Computed values

Task: estimate the r²SCAN+rVV10 result for C<sub>8</sub>H<sub>8</sub>Cl<sub>2</sub>O<sub>6</sub> (No. 14).
Answer: C11 90.8 GPa, C12 6.6 GPa, C13 8.0 GPa, C22 34.7 GPa, C23 7.0 GPa and C33 21.3 GPa

Task: estimate the r2SCAN meta-GGA result for Ac3ScP2N6 (P-3m1).
Answer: EFG V<sub>zz</sub> (Sc) -0.45 ×10²¹ V/m², EFG asymmetry (Sc) 0.00, unsigned quadrupole coupling constant (QCC) of Sc 2.39 MHz, frequency of the uppermost Sc NQR line 0.512 MHz, EFG V<sub>zz</sub> (P) -7.96 ×10²¹ V/m² and EFG asymmetry (P) 0.00